Calculated properties

Formula & System & Theory & Remark & Kinetic energy of the struck atom (at 92.59 fs) [eV] & Kinetic energy of the struck atom (at 138.32 fs) [eV] & Kinetic energy of the struck atom (at 208.14 fs) [eV] & Kinetic energy of the struck atom (at 309.01 fs) [eV] & Kinetic energy of the struck atom (at 462.7 fs) [eV] & Kinetic energy of the struck atom (at 695.07 fs) [eV] \\
\hline
HfO2 & recoiling Hf atom, monoclinic baddeleyite structure, axes a < b < c, β = 99°, bonded to 7 O, 192-atom cell at 0 K, kicked along [0.39 -0.19 -1], 57° from pointing at a bonded neighbour, on a line that passes 1.2 Å from the O atom 3.5 Å ahead, one trajectory after a recoil of 42.8 eV & r²SCAN molecular dynamics & may be off, as a trajectory didn't conserve energy well & 1.37 & 0.70 & 0.07 & 0.20 & 0.72 & 0.75 \\